Calculations on the Mn_Ga–Si_Ga complex in hexagonal GaN (charge 0, spin 5/2, about Cs symmetry, nucleus: Ga with 4 N at 1.91 to 1.97 Å, 3.19 Å from the atom with the most spin, mean of 2 alike) with r2SCAN on HSE06 geometries yield a C_Q(⁶⁹Ga) of -10.7 MHz and a N↑ − N↓ in the atom's Voronoi cell of 0.009 electrons.

Calculations on an Au_Ga center in ZnGaInO4 in #10 (Ga and Zn ordered in rows, charge -1, spin 1/2, about Cs symmetry, nucleus: Ga with 5 O at 1.91 to 1.97 Å, 3.12 Å from the atom with the most spin) with DD-PBE0 on HSE06 geometries yield a C_Q(⁶⁹Ga) of -15.1 MHz and a N↑ − N↓ in the atom's Voronoi cell of -0.001 electrons.

With HSE06, we obtain for the Fe_Ga–Si_Ga complex in monoclinic Ga2O3 (charge +1, spin 5/2, on the Ga site with 4 O at a mean 1.84 Å and the Ga site with 6 O at a mean 2.00 Å, about Cs symmetry, nucleus: Ga with 4 O at 1.83 to 1.86 Å, 3.28 Å from the atom with the most spin, mean of 2 alike) a C_Q(⁶⁹Ga) of 13.4 MHz, a nuclear quadrupole coupling asymmetry η of 0.42, a N↑ − N↓ in the atom's Voronoi cell of 0.005 electrons, a spin-up minus spin-down s occupation in the atom's PAW sphere of 0.001 electrons, a p-orbital spin population in the atom's PAW sphere of 0.003 electrons and an atomic d spin population ρ_d (PAW sphere) of 0.002 electrons.

Calculations on the Ga_Al–S_N complex in wurtzite AlN in #186 (charge 0, spin 1/2, about Cs symmetry, nucleus: Ga with 3 N at 1.96 to 1.97 Å, 1 S at 2.36 Å and 1 Al at 2.63 Å, part of the defect and with the most spin) with DD-PBE0 on HSE06 geometries yield a C_Q(⁶⁹Ga) of 10.2 MHz and a N↑ − N↓ in the atom's Voronoi cell of 0.294 electrons.

Calculations on Ga on Si's site next to interstitial Na in α-quartz SiO2 in P3221 (charge +1, spin 1/2, about C1 symmetry, nucleus: Ga with 4 O at 1.75 to 1.97 Å, part of the defect, 1.97 Å from the atom with the most spin) with DD-PBE0 on HSE06 geometries (remark: HSE06, which gave the structure, may spread the hole too far) yield a C_Q(⁶⁹Ga) of 60.5 MHz and a N↑ − N↓ in the atom's Voronoi cell of -0.008 electrons.

With PBEsol on HSE06 geometries, we obtain for the Al_In–Ga_In complex in c-In2O3 (charge +1, spin 1/2, on the In site with 6 O at a mean 2.18 Å and the In site with 6 O at a mean 2.19 Å, about C1 symmetry, nucleus: Ga with 5 O at 1.91 to 2.06 Å, part of the defect, 2.71 Å from the atom with the most spin) (remark: the sign means little, as η is near 1) a C_Q(⁶⁹Ga) of -15.3 MHz.